Calculated properties

At the DFT (r2SCAN) level, the (0 0 1) face of orthorhombic V₅GaC₂ (space group Immm, No. 71) shows a surface energy of 2.43 J/m2.
At the r²SCAN+rVV10 level, the (1 0 1) face of orthorhombic TaNb₃Pt₄In₃Ga (space group I222, No. 23) shows a surface energy of 2.28 J/m2.
According to DFT (r2SCAN), the (100) surface of Ni3Ga2GeSi3 (space group Pmmn) (no spin) has a surface energy of 1.39 J/m2.
At the DFT (r2SCAN) level, the (3 1̄ 1) face of triclinic Lu₁₆O₂₃ (space group P1, No. 1) (remark: may be polar) shows a surface energy of 1.12 J/m2.